Formula, Space group, System, Method, "Near-Fermi-level density of states (DOS, window half-width ≈ 0.2 eV) [states/eV per atom]"
ZrScS (100) surface, P4/nmm, 5.4 Å slab, DFT-r2SCAN, 0.745
Rh2B, -, "(001) film, about 8 Å thick, with Pd for the outermost Rh", optB88-vdW, 0.703
Cr3V4 (010) surface, Cm, 7.2 Å slab, DFT-r2SCAN, 1.118
V5Al, Cmmm, "(100) surface, 4.3 Å film", BEEF-vdW, 1.262